DFT results

[PBE] Ba2PtGa (space group Amm2): V/N = 33 A^3/atom
[PBEsol] Pd₂HgTl (space group #225): V/N = 18 A^3/atom
[r²SCAN] PtTlAs (space group P213): V/N = 22 A^3/atom
[r²SCAN] TiTcH₃ (space group #129): V/N = 8 A^3/atom